DFT results

[DFT-HSE06] CsGd2RbS4 (P-6m2, #187): calculated direct gap Eg^dir = 3.19 eV
[DFT-r2SCAN] MgPd (P4/mmm, #123): N_4d(EF) of Pd in states/(eV·Pd atom) = 0.16
[DFT-r2SCAN] Ca2Pd3AgAl4 (P-4m2): imaginary part of the interband dielectric function at 0.5 eV = 128, imaginary part of the interband dielectric function at 0.75 eV = 68, imaginary part of the interband dielectric function at 1 eV = 34, imaginary part of the interband dielectric function at 1.25 eV = 21, imaginary part of the interband dielectric function at 1.5 eV = 15, imaginary part of the interband dielectric function at 2 eV = 8.1
[DFT-HSE06] Al2BaCl8 (P2/c, #13): calculated direct gap Eg^dir = 7.00 eV, calculated band gap in the presence of spin-orbit coupling = 6.93 eV
[r²SCAN+rVV10] C18H14N2O2S2 (P2_1/c, #14): N quadrupolar coupling magnitude = 3.74 MHz, highest nuclear quadrupole resonance frequency of nitrogen = 3.01 MHz, principal EFG component Vzz at the S site = 16.4 ×10²¹ V/m², η of the EFG at S = 0.82, S quadrupolar coupling magnitude = 27.5 MHz, highest nuclear quadrupole resonance frequency of sulfur = 15.2 MHz
[DFT-r2SCAN] Fe2ScSi2 (Pbcm, #57): ratio of bulk to shear moduli (K/G) = 1.29, longitudinal elastic wave velocity (vl) = 7.46 km/s, transverse elastic wave velocity vt = 4.61 km/s, mean sound speed = 5.08 km/s, Debye temperature = 641 K, κL,min = 1.7 W/(m K)
[DFT-r2SCAN] IrPd3Al4 (P4/mmm): E_form = -0.92 eV atom⁻¹
[r²SCAN+rVV10] AsPSb2Sr6 (P2_1/c, #14): valence-band separation Ev1 − Ev2 = 0.02 eV
[r²SCAN shifted to the HSE06 gap] CaF6LiTl (P4_2nm, #102): long-wavelength refractive index = 1.51, electronic contribution to the dielectric constant = 2.28, real refractive index (589 nm) = 1.52, optical anisotropy Δn in the long-wavelength limit = 0.037, refractive-index anisotropy at 589 nm = 0.038, reciprocal dispersive power = 53
[DFT-r2SCAN] Zr3Ni2RhAl3 (P-62m): E_form = -0.74 eV atom⁻¹
[DFT-r2SCAN] MnPt12Zn3 (P4/mmm, #123): (ρλ)_max (worst transport axis) = 11.3 ×10⁻¹⁶ Ω m², current spin polarization = -4 %
[DFT-HSE06] CoIMnO6 (P-31c, #163): magnitude of the largest Mn magnetic moment within atomic spheres = 4.31 Bohr magnetons